DFT results

crystal	system	theory	remark	vertical excitation energy from the defect level to the CBM, initial charge state -2 [eV]
monoclinic HfO2	B interstitial (B_i), M_tot = 0 μ_B at q = -1, M_tot = 1 μ_B at q = -2	HISS	one charge is never the lowest (negative U); such values missed their lab check	2.38